{"formula": "bulk diffusion of Ru in Ir", "xc": "RPBE", "remark": "the same calculation in r2SCAN missed its lab check; not relaxed in its magnetic state", "Ru–V pair migration energy (Ir sites) [eV]": 2.68}